Calculations on Ga3RhY3Si2(10-10) in P-62m (d_slab = 11.8 Å) with PBEsol yield a work function of 3.14 eV.
Calculations on the (110) surface of Fe2IrAl3 in P4/mmm (4.1 Å film) with HSE06 (remark: doubtful) yield a work function of 4.47 eV.
Calculations on PbHf2C MAX phase(11-20) (d_slab = 5.0 Å) with HSE06 yield a work function of 3.47 eV.
With HSE06, we obtain for a film, in (001) orientation, of TaZrSi (~7 Å thick, indexed on the ordered crystal's axes, outermost Zr replaced by Nb) (remark: doubtful) a work function of 3.79 eV.